Computed values

compound; symmetry; case; functional; remark; average DOS within approximately ±0.4 eV of the Fermi level [states/eV per atom]
NbWSe3Te; P3m1, trigonal; Ta(Nb), 1 out of 4; rev-vdW-DF2; doubtful: the cells may differ in a second way, such as a distortion that only some of them made, so their differences needn't come from the stated change; 0.485
CoCuAl4; P4/mmm; -; PBEsol; -; 0.455